DFT-r2SCAN predicts that Sc3NiPt2Sn3 (space group P-62m) has an absorption of a small sphere in water (400 to 700 nm) of 12 μm²/μm³ and an absorption of a small sphere in water (700 to 1350 nm) of 3.7 μm²/μm³.
DFT-r2SCAN gives NiPdPt2 (space group P4/mmm) a formation energy of -0.1 eV/atom.
DFT-r2SCAN gives ZrMnSi2 (space group Immm) a shear modulus of 111 GPa, a Young's modulus of 261 GPa, a Poisson ratio of 0.17, a density of 5.67 g/cm³, a hydrostatic bulk modulus of 131 GPa and a universal anisotropy index of 0.13.
DFT-r2SCAN predicts that Sc6Mg2Fe (space group Amm2) has a formation energy of 0.1 eV/atom.
r²SCAN+rVV10 shifted to the HSE06 gap gives Ba2MnGaS5 (space group Cmc21) a calculated onset above band gap of 0.03 eV, an onset of direct absorption at 10 per μm of 2.86 eV, a direct absorption at 589 nm of 5.8 per μm and an efficiency of an ideal solar cell 0.5 μm thick by direct absorption of 20.1 %.
DFT-r2SCAN gives CsCdScO3 (space group Cmcm) an electron mass (along b) of 0.40 m_e, an electron mass (along a) of 0.46 m_e and an electron mass (along c) of 0.64 m_e.
DFT-r2SCAN predicts that LaFeCoP2 (space group I-4m2) has a mean interband ε2 from 800 to 2500 nm of 27.
r²SCAN+rVV10 predicts that YPSe2S2 (space group P-1) has an elastic constant (C24) of -2.1 GPa, an elastic constant (C25) of 0.4 GPa, an elastic constant (C26) of -3.1 GPa, an elastic constant (C34) of 3.1 GPa, an elastic constant (C35) of 1.4 GPa and an elastic constant (C36) of 1.8 GPa.